ThTlTe2Br (P21/m) by DFT-r2SCAN => ΔEf -1.3 eV/atom
Mg4Rh8Al3Si (Pm-3m, #221) by MS-B86bl (remark: doubtful: it includes the strain energy of another functional's geometry) => ΔEf -0.9 eV/atom
CsRbPdSe2 (Imm2, #44) by PET-OMAD-S (machine-learned potential) => ΔEf -0.9 eV/atom